Within r2SCAN, Co diffusion along the Σ5 (210)[001] symmetric tilt grain boundary in bcc Nb (remark: this method missed its lab check; may depend on the cell's width) is found to have a migration barrier of the Co interstitial or interstitialcy (along [1-20]) of 2.44 eV.